Computed values

Calculations on VHfO<sub>4</sub> in I-4m2, No. 119 (biaxially strained by -2% in the (001) plane) with GGA-PBE yield a net magnetic moment μ of 0.17 μ_B/atom.
With LDA, we obtain for ordered Sn<sub>0.5</sub>Si<sub>0.5</sub>O<sub>2</sub> in I-4, No. 82 (remark: doubtful: it includes the strain energy of another functional's geometry) an enthalpy of formation of -2.26 eV atom⁻¹.
With GGA-PBE, we obtain for SrCaAl2O6 in P4/mmm (at 6 GPa) a N(E) within ~0.2 eV of E<sub>F</sub> of 0.632 states/eV per atom.
Calculations on SnMnCu<sub>2</sub> in Cmcm, No. 63 (biaxially strained by -1.5% in the (100) plane) with LDA yield a N(E) within ~0.2 eV of E<sub>F</sub> of 0.480 states/eV per atom, a spin polarization ratio near the Fermi energy of -27.54 % and a largest single-site spin moment (m<sub>max</sub>) of 3.801 μ_B. Experimentally, unstrained SnMnCu2 (Heusler, Fm-3m) has an ordered moment of 4.1 μB (for Mn).